DFT results

## ZrIrSi [Pnma], temperature: 1600
PET-MAD results
average coefficient of linear thermal expansion between 300 K and 1600 K from MD simulations using a universal machine-learning potential: 9.6 ×10⁻⁶ K⁻¹
max-to-min spread Δα of the unit-cell axial expansivities between 300 and 1600 K in MD simulations using a universal potential: 1.6 ×10⁻⁶ K⁻¹